Calculated properties

formula & symmetry & system & theory & result \\
\hline
CdHg2S2Se & Cmc21 & P substituting for S, 1 in 12 & r2SCAN & lattice parameter a 12.69 Å; cell parameter along the b axis 7.316 Å; cell length c 6.949 Å; ⟨dNN⟩ (dopant site, 4-fold coordination) 2.461 Å; relative change in mean atomic volume -0.229 % \\
Cs₂PoI₆(111) surface & Fm3̄m, #225 & 13.5 Å film & LAK & electron affinity 3.88 eV \\
Ga4BAs4Sb & R3m & (11-20) surface, 5.9 Å film & r2SCAN & E_surf 0.51 J m⁻² \\
Al₂In₂AsSb₃ & C2, #5 & Zn incorporated on the In sublattice, 1 in 8 & PBEsol & calculated largest gap near EF 0.485 eV; calculated highest occupied to lowest unoccupied eigenvalue gap 0.000 eV \\
MgSb₂F₈ & C2/m, #12 & - & N12-SX & calculated Eg (direct) 6.363 eV \\
AgPd₃La₂Ge₄ & P4̄m2, #115 & neutral vacancy on the Pd sublattice (4-fold site), 30-atom cell, from the pure elements & PBEsol & energy of formation 1.95 eV \\
InCuNiHf & P3̄m1, #164 & neutral Cu-on-Ni antisite defect, 32-atom cell, from the pure elements & MACE-MPA-0 (machine-learned potential) & energy of formation 0.47 eV \\
Zn₃PtLa₄ & P4/mmm, #123 & - & SG4 & DOS near EF (about ±0.4 eV) 0.894 states/eV per atom \\